crystal  space group  functional  shear modulus μ [GPa]  Young's modulus E [GPa]
Y3O4Cl  No. 63  DFT (r2SCAN)  32  87
TlLaSe2  R-3m  r2SCAN+rVV10  21  55
ScZr4Te8  C2/m  DFT (r2SCAN)  28  69
Ca3GdTe4 (calcium gadolinium telluride)  No. 166  DFT (r2SCAN)  28  69
AgV2O6 (silver vanadium oxide)  No. 2  DFT (r2SCAN)  46  119
Ca3WO6 (calcium tungsten oxide)  No. 148  DFT (r2SCAN)  53  138
Nb5Rh intermetallic  No. 65  DFT (PBEsol)  67  182
BeAg2GeO4  No. 82  DFT (r2SCAN)  32  90
SnMg2GeP4  No. 82  r2SCAN+rVV10  32  82
CdCu2GeTe3S  No. 8  r2SCAN+rVV10  24  63
Nb3BeC (niobium beryllium carbide)  No. 63  DFT (r2SCAN)  127  316
NbMnLaSrO6  No. 4  DFT (r2SCAN)  64  167